Calculated properties

We ran TASK on Si_As near the interface of Al$_{2}$O$_{3}$ on In$_{0.5}$Ga$_{0.5}$As(001) with As termination (in the In$_{0.5}$Ga$_{0.5}$As, 3.8 Å away from interface 1 with Al$_{2}$O$_{3}$, top (001) face, arsenic termination) (remark: one site in one model; shallow levels aren't counted) and found that its stable charge state across the In$_{0.5}$Ga$_{0.5}$As band gap is -1 e.